formula  system  functional  remark  result
CH2CC* → CHCC* + H* step on Al-terminated D0₂₃-ZrAl3(110)  -  r2SCAN+rVV10//rev-vdW-DF2  the same calculation in rev-vdW-DF2 missed its lab check  activation barrier from the adsorbed reactant 1.30 eV
AlI2* dissociating to AlI* + I* on Al/Cu-terminated θ-CuAl2(101)  -  r2SCAN+rVV10//rev-vdW-DF2  the same calculation in rev-vdW-DF2 missed its lab check  activation barrier from the adsorbed reactant 0.19 eV
Al(CH3)3Cl* → Al(CH3)3* + Cl* on Ni(111)  -  RPBE//rev-vdW-DF2  a bond is so stretched that an adsorbate may be little more than its pieces; further bonds break past the saddle  activation barrier from the adsorbed reactant 0.28 eV
surface reaction SiCl2F_ads → SiClF_ads + Cl_ads on C54-type TiSi2(131) terminated by both Si and Ti atoms (axis convention a < b < c)  -  rev-vdW-DF2  this method missed its lab check  activation barrier from the adsorbed reactant 0.07 eV
the reaction SiCl2CH3* → SiClCH3* + Cl* on Mo/Si-terminated tetragonal MoSi2(110)  -  RPBE//rev-vdW-DF2  the top lies below the separated reactants or products  activation barrier from the adsorbed reactant -0.05 eV
the reaction cyclo[C(CH2CH3)(SiCl2)CHCHCHCH]* → cyclo[C(CH2CH3)(SiCl)CHCHCHCH]* + Cl* on Ni/Si-terminated NiSi(010) (axes b < a < c)  -  r2SCAN+rVV10//rev-vdW-DF2  the same calculation in rev-vdW-DF2 missed its lab check; the saddle has no imaginary mode on a rigid slab  activation barrier from the adsorbed reactant 0.36 eV
dissociation of adsorbed Hf(CH3O)(CH3) to adsorbed Hf(CH3O) and CH3 on Si-terminated HfSi(210) (lattice constants b < c < a)  -  RPBE//rev-vdW-DF2  -  activation barrier from the adsorbed reactant 1.55 eV
reaction EtCpH* → (EtCp)* + H* on Al-terminated Ni2Al3(10-11)  EtCpH: 1-ethylcyclopentadiene  r2SCAN+rVV10//rev-vdW-DF2  the same calculation in rev-vdW-DF2 missed its lab check  activation barrier from the adsorbed reactant 0.63 eV; energy of the transition state relative to the gas-phase reactant -1.47 eV
Ir(hfac)* → Ir(CF3C(O)CC(CF3)O)* + H* over Ir(100), hfac being hexafluoroacetylacetonate  hfac: hexafluoroacetylacetonate  r2SCAN+rVV10//rev-vdW-DF2  the same calculation in rev-vdW-DF2 missed its lab check  activation barrier from the adsorbed reactant 0.86 eV
N2H4* → NH2NH* + H* on Cp-precovered Rh(111) (1.9 Cp/nm²)  surface cell area 1.57 nm²  rev-vdW-DF2  this method missed its lab check on clean surfaces' barriers  activation barrier from the adsorbed reactant 0.81 eV; reverse activation barrier from the separately adsorbed products 1.21 eV
the reaction HF* → F* + H* on Si-terminated NbSi2(10-12) precovered with 16.3 F per nm²  1.53 nm² cell  optB88-vdW//rev-vdW-DF2  the same calculation in rev-vdW-DF2 missed its lab check on clean surfaces' barriers; the surface itself rearranges; the layer has a lower arrangement that the search missed; the barrier may be too high, as the path starts above the reactants' lowest state; the layer rearranges into a higher form than its reference, and a lower one may exist; may include a further rebuilding of the surface  activation barrier from the adsorbed reactant 1.31 eV
surface step HCOOH* → HCO* + OH* on Mo (321) precovered by 2.4 (Cp) per nm²  surface cell area 1.67 nm²  rev-vdW-DF2  this method missed its lab check on clean surfaces' barriers; the layer has a lower arrangement that the search missed  activation barrier from the adsorbed reactant 0.14 eV
the reaction SiH4* → SiH3* + H* on Si-terminated NiSi2(111) precovered with 5.2 CH2CHCH2 per nm²  1.15 nm² cell  rev-vdW-DF2  this method missed its lab check on clean surfaces' barriers; the surface itself rearranges; the layer has a lower arrangement that the search missed; the search may have missed a lower arrangement of the layer  activation barrier from the adsorbed reactant 1.41 eV; reverse activation barrier from the separately adsorbed products 1.94 eV
the reaction CH3N(CH)NH2* → CH3NCH* + NH2* on W(110)  -  optB88-vdW//rev-vdW-DF2  the same calculation in rev-vdW-DF2 missed its lab check  activation barrier from the adsorbed reactant 0.20 eV
the reaction CH3CHCH* → CH3CCH* + H* on Al-terminated NiAl(100)  -  r2SCAN+rVV10//rev-vdW-DF2  the same calculation in rev-vdW-DF2 missed its lab check  activation barrier from the adsorbed reactant 0.37 eV
WO2(ads) → WO(ads) + O(ads) on tetragonal WSi2(112) (Si termination, Si precoverage 16.9 nm⁻²)  surface cell area 1.24 nm²  optB88-vdW//rev-vdW-DF2  the same calculation in rev-vdW-DF2 missed its lab check on clean surfaces' barriers; the surface itself rearranges; an adsorbed state may be short-lived; the layer has a lower arrangement that the search missed  activation barrier from the adsorbed reactant 0.01 eV
elementary step HI_ad → H_ad + I_ad on the Ru(0001) surface in the presence of 9.8 coadsorbed CO per nm²  surface cell area 1.02 nm²  rev-vdW-DF2  this method missed its lab check on clean surfaces' barriers; the saddle is mainly another motion than the bond's breaking  activation barrier from the adsorbed reactant 0.04 eV; reverse activation barrier from the separately adsorbed products 1.72 eV
the reaction Al(CH3CH(CH2)CH3)2(Me-amd)* → Al(CH3CH(CH2)CH3)(Me-amd)* + CH3CH(CH2)CH3* on Al/Ru-terminated RuAl(110)  Me-amd: N,N'-dimethylacetamidinate  rev-vdW-DF2  this method missed its lab check  activation barrier from the adsorbed reactant 0.43 eV; energy of the transition state relative to the gas-phase reactant -2.21 eV
splitting of adsorbed AlH(CH3)2 into adsorbed Al(CH3)2 and one hydrogen adatom on Al-terminated Al3Ta(110) with aluminum predeposited at an areal density of 17.2 atoms/nm²  surface cell area 1.4 nm²  optB88-vdW//rev-vdW-DF2  the same calculation in rev-vdW-DF2 missed its lab check on clean surfaces' barriers  activation barrier from the adsorbed reactant 0.46 eV; reverse activation barrier from the separately adsorbed products 0.30 eV; energy of the transition state relative to the gas-phase reactant -0.75 eV; energy of the transition state less that on the clean surface, both relative to the gas 0.45 eV
the reaction Hf(N(CH3)2)(Cp)* → Hf(N(CH3)2)* + (Cp)* on Hf/N-terminated HfN(100)  -  rev-vdW-DF2  this method missed its lab check; close to its periodic image, so may depend on the cell's size  activation barrier from the adsorbed reactant 1.92 eV
reaction PtO(MeCp)* → Pt(MeCp)* + O* on Pt(111)  -  rev-vdW-DF2  this method missed its lab check; an adsorbate's ring lies on the surface, and has nearly left its metal  activation barrier from the adsorbed reactant 0.27 eV
dissociation of adsorbed SiF2CH3 into adsorbed CH3 and SiF2 on Si-terminated ZrSi2(021) (lattice parameters c < a < b)  -  r2SCAN+rVV10//rev-vdW-DF2  the same calculation in rev-vdW-DF2 missed its lab check  activation barrier from the adsorbed reactant 1.74 eV
reaction Mo(CH3NCH2)(N(CH3)2)3* → Mo(N(CH3)2)3* + CH3NCH2* on Si-terminated Mo5Si3(110)  -  RPBE//rev-vdW-DF2  further bonds break past the saddle  activation barrier from the adsorbed reactant 1.11 eV
SiH3N(CH3)2(a) → SiH2N(CH3)2(a) + H(a) on Si-terminated Mo3Si(110) predosed to a coverage of 7.4 Br atoms/nm²  surface cell area 1.35 nm²  rev-vdW-DF2  this method missed its lab check on clean surfaces' barriers; getting through the layer probably has a higher barrier  activation barrier from the adsorbed reactant 0.86 eV; energy of the transition state relative to the gas-phase reactant 0.44 eV
formation of Al(CH3)2* and H* from AlH(CH3)2* on the Al/Rh-terminated RhAl(110) slab with Al preadsorbed at an areal density of 15.8 nm⁻²  surface cell area 1.01 nm²  rev-vdW-DF2  this method missed its lab check on clean surfaces' barriers; the surface itself rearranges  activation barrier from the adsorbed reactant 0.32 eV; reverse activation barrier from the separately adsorbed products 0.08 eV; energy of the transition state relative to the gas-phase reactant -1.18 eV
reaction CH3* → CH2* + H* on Si-terminated CoSi2(111) precovered with 5.4 CH3 per nm²  surface cell area 1.12 nm²  r2SCAN+rVV10//rev-vdW-DF2  the same calculation in rev-vdW-DF2 missed its lab check on clean surfaces' barriers; the surface itself rearranges; the layer rearranges into a lower form than its reference; counts from the reactant's rearranged layer  activation barrier from the adsorbed reactant 1.16 eV
elementary step SiH3Cl* → SiH3* + Cl* on the Co/Si-terminated CoSi(100) surface precovered by 3.2 Me-amd nm⁻²  1.56 nm² cell, Me-amd: N,N'-dimethylacetamidinate  rev-vdW-DF2  this method missed its lab check on clean surfaces' barriers; the surface itself rearranges; the layer rearranges into a higher form than its reference, and a lower one may exist; it may split as it lands; the layer has a lower arrangement that the search missed  activation barrier from the adsorbed reactant 0.60 eV
CH3CH2CH* → CH3CH2C* + H*, Al/Cu-terminated η2-CuAl(001), axes b < c < a  -  rev-vdW-DF2  this method missed its lab check  activation barrier from the adsorbed reactant 1.63 eV
reaction SiH3N(CH3)2* → N(CH3)2* + SiH3* on Si-terminated PtSi(011) (axes b < a < c) precovered with 6.3 Cl per nm²  surface cell area 1.58 nm²  r2SCAN+rVV10//rev-vdW-DF2  the same calculation in rev-vdW-DF2 missed its lab check on clean surfaces' barriers; the surface itself rearranges  activation barrier from the adsorbed reactant 1.23 eV; energy of the transition state relative to the gas-phase reactant 0.86 eV
reaction Mo((CH3)3CNH2)((CH3)3CN)(NH)* → Mo((CH3)3CN)(NH)* + (CH3)3CNH2* on Mo/N-terminated β-Mo2N(001)  -  r2SCAN+rVV10//rev-vdW-DF2  the same calculation in rev-vdW-DF2 missed its lab check  activation barrier from the adsorbed reactant 0.62 eV